beta-gallium oxide, Re_Ga, charge +1, spin 3/2, on the Ga site with 6 O at a mean 2.00 Å, about Cs symmetry, nucleus: Ga with 4 O at 1.83 to 1.86 Å, 3.39 Å from the atom with the most spin, mean of 2 alike by DD-PBE0 on HSE06 geometries (remark: the isotropic part lacks core polarization) -> Fermi contact term for ⁶⁹Ga 20.8 MHz, axial hyperfine coupling constant b of ⁶⁹Ga (with A∥ = a + 2b) 1.24 MHz
α-gallium nitride, Cd_Ga–Mn_Ga pair, charge 0, spin 3/2, about Cs symmetry, nucleus: Ga with 4 N at 1.93 to 2.00 Å, 3.17 Å from the atom with the most spin by PBEsol on HSE06 geometries (remark: the isotropic part lacks core polarization) -> Fermi contact term for ⁶⁹Ga 17.0 MHz, axial hyperfine coupling constant b of ⁶⁹Ga (with A∥ = a + 2b) 0.96 MHz